Computed values

We ran HSE06 on the complex formed by a Mg substitutional on In and a Mo substitutional on In in bixbyite indium oxide in Ia-3 (charge +1, spin 1/2, on the In site with 6 O at a mean 2.18 Å and the In site with 6 O at a mean 2.19 Å, about C1 symmetry, nucleus: In with 6 O at 2.12 to 2.27 Å, 3.4 Å from the atom with the most spin) and found that its quadrupole coupling eQVzz/h of ¹¹⁵In is 123 MHz, its field-gradient asymmetry η is 0.73, its net spin on the atom (in its Voronoi cell) is 0.009 electrons, its net s spin on the atom (in its PAW sphere) is 0.007 electrons, its net p spin on the atom (in its PAW sphere) is 0.004 electrons and its net d spin on the atom (in its PAW sphere) is 0.001 electrons.